crystal	symmetry	method	remark	formation energy per atom [eV/atom]
SrCaRuO<sub>4</sub>	I4mm	r²SCAN	doubtful: it includes the strain energy of another functional's geometry	-2.3
SrFeSO<sub>2</sub>	P4/mmm	r²SCAN	doubtful: it includes the strain energy of another functional's geometry	-1.6
MoPAs	Cmc21	GGA-PBE	-	-0.4
NiSbSe<sub>4</sub>	P2/m	PET-OMat-S (machine-learned potential)	doubtful: it relaxed to a cell whose proportions differ from the given one's by over 8%	-0.2